Simulation summary

[r2SCAN+SOC] tetragonal Ca2YAg(110) surface [P4mm], film thickness 12.9 Å: work function = 2.93 eV
[HSE06] Fe4IrAl5, thin film exposing the (110) face, thickness ≈ 8 Å, Ga substituted for the outermost Al (remark: doubtful): work function = 4.81 eV
[HSE06] monoclinic Fe2PtNi4(010) surface [Cm], film thickness 5.1 Å: work function = 4.33 eV
[r²SCAN] tetragonal MoRh2Al(110) surface [P4/mmm], film thickness 7.9 Å: work function = 4.68 eV
[mBEEF] monoclinic BaInGa2Ge(100) surface [C2], film thickness 7.2 Å: work function = 3.82 eV
[HSE06] tetragonal BaPd2SnSb(100) surface [P4/nmm], film thickness 9.3 Å: work function = 3.87 eV
[PBEsol] monoclinic Ba2Sr8Mg(110) surface [C2/m], film thickness 18.2 Å: work function = 2.42 eV
[HSEsol] monoclinic Ca3Zn2Ge4(110) surface [C2/m], film thickness 11.7 Å: work function = 3.33 eV
[PBEsol] Sc3Pd2Cu [P4/mmm], (110) surface, 4.6 Å film: work function = 3.43 eV
[HSEsol] hexagonal Nb4AuSiC2(11-20) surface [P-6m2], film thickness 7.9 Å: work function = 4.03 eV
[HSE06] orthorhombic Au3Cu(100) surface [Pmmn], film thickness 11.6 Å (remark: doubtful): work function = 5.02 eV
[r²SCAN] Pt4Pd5Ge4 [I4/m], (101) surface, 7.4 Å film: work function = 5.06 eV
[HSE06] RhCo3Pt, thin film exposing the (11-20) face, thickness ≈ 8 Å, Cu substituted for the outermost Rh: work function = 4.43 eV
[rev-vdW-DF2] Mn2Ga2Sn, (0001) film, about 15 Å thick (on the ordered crystal's own axes): work function = 4.71 eV
[PBEsol] tetragonal Hf4ZrRh(110) surface [P4/mmm], film thickness 4.5 Å: work function = 3.99 eV
[HSE06] tetragonal La4YAu5(110) surface [P4/mmm], film thickness 5.2 Å: work function = 2.86 eV
[PBEsol] tetragonal Zr3Pd2In(110) surface [P4/mmm], film thickness 8.9 Å: work function = 3.88 eV
[PBEsol] RhMn3Te8, neutral antisite rhodium on the manganese sublattice (RhMn) in a sheet, supercell size: 36 atoms: work function = 4.70 eV
[HSE06] monoclinic CoPt2Ni3(010) surface [Cm], film thickness 7.9 Å: work function = 4.46 eV
[r2SCAN-L] ScCoP [Pnma], (010) surface, 9.3 Å film: work function = 3.89 eV
[optB88-vdW] monoclinic PdNb2S2Se4 [C2/m], free-standing 2D crystal, 2 ML: work function = 5.52 eV
[vdW-DF-cx] ScZr4Ru5 [P4/mmm], (110) surface, 4.6 Å film: work function = 3.73 eV
[HISS] NbCoTe2 [Cmce], sheet, 2 layers: work function = 4.88 eV
[PBEsol] YFe4Ge2, (100) film, about 7 Å thick, with Pb for the outermost Ge: work function = 4.24 eV
[rVV10] monoclinic ZrMoTe4 [Cm], free-standing 2D crystal, 1 ML: work function = 5.27 eV
[PBEsol] trigonal Ca2Ni3CuSi2(11-20) surface [P3m1], film thickness 9.9 Å: work function = 3.96 eV
[r²SCAN] PdAuSn6Sb2, thin film exposing the (100) face, approximately 12 Å thick, indexed in the ordered unit cell, with Bi on the outermost Sn sites: work function = 4.14 eV
[HSE06] PdNi, (11-20) film, about 8 Å thick, with Fe for the outermost Pd: work function = 3.82 eV
[PBEsol] tetragonal BaFeRhP2(100) surface [I-4m2], film thickness 7.7 Å: work function = 4.07 eV
[GAM] tetragonal Mg3HfNi4(110) surface [P4/mmm], film thickness 6.5 Å: work function = 3.95 eV
[rMS-RPBEl] rhombohedral BaPdInGa(11-20) surface [R3m], film thickness 6.7 Å: work function = 2.82 eV
[HSEsol] tetragonal FeRhCu2(100) surface [I-4m2], film thickness 5.5 Å (remark: doubtful): work function = 4.49 eV